DFT results

Within r2SCAN, a (110)-oriented Mg3 Sn1 Zn2 surface (space group P4/mmm) (thickness t = 7.0 Å) is found to have an E_vac − EF of 4.00 eV.
a (100)-oriented Bi1 Pd4 Pt4 surface (space group I4/mmm) (thickness t = 8.5 Å) was studied in r2SCAN+SOC, where its E_vac − EF equals 4.72 eV.
Sn-site In (next to 3 Ge and 1 Si) in Ge4 Si1 Sn1 (space group Pm) (1 of 4 replaced) was studied in PBEsol, where its density of states within about 0.4 eV of the Fermi energy equals 0.128 states/eV per atom.
Pb1 Te2 Zn1 (space group P3m1) was studied in PET-OMAD-S+D3(BJ) (machine-learned potential), where its compression modulus equals 32 GPa.